Calculations on Ca3P2 in P-3m1 with DFT-r2SCAN yield an ε(0) of 14.8. With DFT-r2SCAN, we obtain for Sn2Li2Te3 in R-3m, #166 a net magnetic moment μ of 0.00 μ_B/atom.